Simulation summary

Compound & Space group & Case & Functional & Calculated E$_{gap}$ [eV] \\
\hline
trigonal Pt$_2$Ir & No. 164 & (10-10) face, 16.7 Å film & MS0 & 0.0 \\